{"compound": "orthorhombic zinc germanium nitride(010) surface", "system": "against: GaN", "method": "band alignment in G0W0 (on r2SCAN's bands)", "barrier for electrons from GaN by G0W0 [eV]": -0.42, "barrier for holes from GaN by G0W0 [eV]": 0.37, "limiting barrier from GaN by G0W0 [eV]": -0.42}